Simulation summary

Formula; Method; Result
the Σ41 (443)[1-10] symmetric tilt grain boundary in bcc Mo; DFT (r2SCAN); shortest Mo-Mo distance 2.38 Å
(433) twin boundary in MoSi2 with the C11b structure; DFT (r2SCAN); "shortest Mo-Mo distance 2.97 Å; shortest Mo-Si distance 2.39 Å; shortest Si-Si distance 2.44 Å"
(40-41) twin boundary of MoP with the WC structure; DFT (r2SCAN); "shortest Mo-Mo distance 2.92 Å; shortest Mo-P distance 2.34 Å; shortest P-P distance 2.14 Å"